Simulation summary

When the α-PbO₂ phase of TiO₂ with 1 V substituting for Ti and 1 N for O per 16-formula-unit cell (minimum-energy configuration among those examined, at zero applied stress) is calculated with DFT (PBEsol) (remark: the same calculation in r2SCAN+rVV10 missed its lab check; these methods wrongly put other TiO2 phases below rutile; the α-PbO2-type cell's phonons weren't tested), the ΔE vs. rutile is -17.0 meV per formula unit. We ran DFT-LDA on anatase TiO2 with 2 Sc for Ti and 1 W for Ti in 16 formula units (lowest arrangement found, stress-free) (remark: the same calculation in r2SCAN+rVV10 missed its lab check; the rutile cell can't hold a distortion that may lower it; these methods wrongly put other TiO2 phases below rutile) and found that its ΔE vs. rutile is -22.6 meV per formula unit.